NbVMo4 (P21/m); DFT (r2SCAN); D(E) averaged from about 0.4 eV below to about 0.4 eV above EF: 0.543 states/eV per atom
Sc3Hf2TaIr6 (Cmmm); DFT (r2SCAN); D(E) averaged from about 0.4 eV below to about 0.4 eV above EF: 0.603 states/eV per atom
PtAg3Au3In5 (P3m1); DFT (PBEsol); D(E) averaged from about 0.4 eV below to about 0.4 eV above EF: 0.394 states/eV per atom
Pt3Ti2CuAl6 (Cmmm); DFT (r2SCAN); D(E) averaged from about 0.4 eV below to about 0.4 eV above EF: 0.452 states/eV per atom